DFT results

[HSEsol] InScTe₃ (C2/m): calculated minimum direct band gap = 0.79 eV, calculated Eg^SOC = 0.62 eV, mass per unit volume = 5.58 g/cm^3, signed distance to the hull of all other phases (positive above) = 64 meV per atom
[r2SCAN, with independent particles] ZnZr₂Hf (Cmcm): film extinction coefficient at 365 nm = 2.67, optical constant n of the film at a wavelength of 365 nm = 2.02
[Meep, on r2SCAN] Heusler MnCo₂Ge: photomask dense-line image contrast = 97.2 %, mask's best-focus shift between two pitches = 5.8 nm
[DFT-r2SCAN] AgCu2PSe4 (I-42m): e-ph coupling parameter for 0.1 doped holes per atom using the r²SCAN functional = 0.44, r2SCAN ωln for hole doping of 0.1 per atom = 11.7 meV, anisotropic Tc at a doping of 0.1 holes per atom (r2SCAN) = 0.8 K, r2SCAN-calculated critical temperature for superconductivity at a hole doping level of 0.1 per atom = 0.8 K
[HSE06, on the structure from r2SCAN, of the electrons alone, at long wavelengths] Hf3SnO8 (P-1): Δn (HSE06) = 0.077, n_HSE06 = 2.057
[r2SCAN+U] CuMnO2 (C2/m): r2SCAN+U BTE phonon MFP at 50% thermal conductivity accumulation at 300 K = 71.0 nm, four-phonon contribution to the total scattering rate of heat-carrying phonons at 300 K (BTE, r2SCAN+U) = 14.0 %, normalised phonon thermal conductivity κph/κph,bulk at grain size d = 50 nm and T = 300 K (r2SCAN+U) = 43.6 %
[DFT-r2SCAN] Pr2Dy3Si4 (P21/c) (remark: 4f moments left out; the magnetic order is undecided): maximum on-site magnetic moment = 0.10 μ_B, μ_0M_s = 0.05 T, magnitude of the spin polarization at the Fermi level = 22 %, energy by which FM order is favored over the best competing order = 3 meV per magnetic atom
[DFT-HSE06] MgHg2Se2S (Cmc21): calculated minimum direct band gap = 1.28 eV
[r2SCAN+rVV10] Bi₄In₄K₃(110) (Immm): γ_surf = 0.4 J/m^2
[DFT-r2SCAN] Bi2Ru2O7 (Fd-3m): atomic volume = 13 Å³/atom
[r2SCAN+rVV10] RhNiGe (Pnma): median-to-maximum ratio of the plasma frequencies along the three principal axes = 0.85, solar absorptance of a flat surface = 46 %, visible light transmittance of a film 10 nm thick = 26 %, plasmonic figure of merit −ε′/ε″ at 633 nm = 0.00, reflectance at 633 nm = 53 %, polarization contrast in reflectance at 633 nm = 1 points
[DFT-HSE06] defect chalcopyrite CdGa2Te4 (I-4): calculated minimum direct band gap = 1.95 eV, mass per unit volume = 5.49 g/cm^3, signed distance to the hull of all other phases (positive above) = -17 meV per atom [expt.: density 5.771 g/cm³ (X-ray diffraction)]